First-principles data

formula & space group & system & functional & remark & mean in-plane tensile surface stress [N/m] \\
\hline
Sc$_2$Zn$_3$ & Cmcm & (010) slab, top layer Sc, then Zn & DFT (r2SCAN) & - & 1.0 \\
Ba$_2$IrPtIn$_4$ & Amm2 & (010) slab, top layer Ba$_2$IrPtIn$_4$, then Ba$_2$IrPtIn$_4$ & DFT (r2SCAN) & - & 0.7 \\
C$_6$H$_{16}$Ag$_2$Cl$_4$N$_2$ & P2$_1$/c & (001) slab, top layer Cl, then H & r2SCAN+rVV10 & - & 0.0 \\
HoCo2Ge2 & I4/mmm & (103)-oriented surface, Co termination above Ge & DFT (r2SCAN) & - & 0.4 \\
Ge$_4$Te$_3$Se & R3m & (11$\bar{2}$0) slab, top layer a half-occupied layer of Te, then Ge & r2SCAN+rVV10 & - & 0.1 \\
matlockite-type neodymium oxychloride & - & (001) slab, top layer Cl, then Nd & DFT (r2SCAN) & 4f levels left out & 1.7 \\
Ca$_2$Zn$_3$Si & Fmmm & (111) slab, top layer 2 Zn, then 2 Ca & DFT (r2SCAN) & - & 0.3 \\
Sc$_3$SiS$_2$ & Immm & (001) slab, top layer ScS, then ScSi & DFT (r2SCAN) & - & 0.5 \\